HSE06 on r2SCAN geometries predicts that an O atom (bonded to 2 In, 1 Ga and 1 Zn; 2.75 Å from the defect) at an O vacancy holding two H (charge 0; as one H on metal and a hydroxyl; the missing O was bonded to 3 In; nearest metals In at 2.0 Å, In at 2.1 Å, In at 2.3 Å, Zn at 3.0 Å and Zn at 3.2 Å) in amorphous InGaZnO4 (remark: such values missed their lab check; a learned potential made the glass; it may ionize in a larger cell; includes a lasting rearrangement of the glass) has a nuclear quadrupole coupling constant C_Q of ¹⁷O of 1.98 MHz.